Computed values

- FePd2Ni5 in Pbam, Mn substituting for Fe, 1 in 4: HSE (remark: doubtful: the cell isn't fully relaxed) density of states within about 0.4 eV of the Fermi level 0.291 states/eV per atom, spin polarisation near the Fermi level -34.87 %, net spin moment of the cell 35.17 μB, largest spin moment on one atom 4.280 μB
- Ga2S2Se in I41md: WC (remark: doubtful: it includes the strain energy of another functional's geometry) energy of formation -0.64 eV/atom
- Ti-Ni-Zn-Al compound TiNi2ZnAl4 in C2/m, substitutional hafnium impurity at the titanium site (HfTi), 1 in every 4 substituted: HSE density of states within about 0.4 eV of the Fermi level 0.309 states/eV per atom
- MnSb4Se7 in C2/m, neutral oxygen in an interstitial position (O_i), supercell size: 36 atoms: GGA-PBEsol (remark: not the ground state; doubtful) net spin moment of the cell 13 μB
- Ca-Hg compound CaHg, thin film exposing the (110) face, thickness of about 10 Å, with substitution of the outermost Hg by Cd: r²SCAN density of states within about 0.2 eV of the Fermi level 0.704 states/eV per atom
- MgHgS2 in Pmn21: GGA-PBEsol (remark: doubtful) static permittivity 12.1
- W-Ir-Rh compound WIrRh, thin film exposing the (010) face, thickness t ≈ 9 Å (ordered-cell indices), Ru substitution at the outermost Ir sites: GGA-PBEsol mean distance to the nearest neighbour 2.587 Å, height between the outermost atoms 6.443 Å, distance from a replaced site to the nearest atom of the rest of the film 2.572 Å
- Zr2TiSn2Se10 (zirconium titanium tin selenide) in C2/m, neutral titanium antisite on the zirconium site (TiZr), 30-atom host supercell, chemical potentials taken from the elemental phases: HSE06+D3(BJ) (remark: doubtful: it includes the strain energy of another functional's geometry) defect formation energy 1.04 eV
- Ba4SnF10 (barium tin fluoride) in I4/m, (100) surface, 9.6 Å thin film: r²SCAN mean distance to the nearest neighbour 2.411 Å, distance between the film's outermost nuclei 8.557 Å, shortest distance between two atoms 2.135 Å
- Pb2SSe in P4/nmm, (101) surface, 12.3 Å film: HSE electron affinity 3.61 eV
- wadsleyite (Mg2SiO4) in Imma, In substituting for Mg (site 1 of 3), 1 in 8: r²SCAN theoretical widest gap near the Fermi level 3.929 eV, theoretical gap between filled and empty levels 0.000 eV; vs experiment: undoped Mg2SiO4 (forsterite, olivine, Pnma): band gap = 8.8 eV (approximate)
- YSc4N5 (yttrium scandium nitride) in I4/m, (100) surface, 7.2 Å thin film: HSE ionization energy 4.01 eV